We ran VASP (PBE) on the NV⁻ defect in diamond strained by (+1, −2, −0.5)% and found that its spin-Hamiltonian parameter D is 3024 MHz, its zero-field splitting parameter E is 75.6 MHz and its isotropic hyperfine coupling of ¹³C at C1 is 90.9 MHz.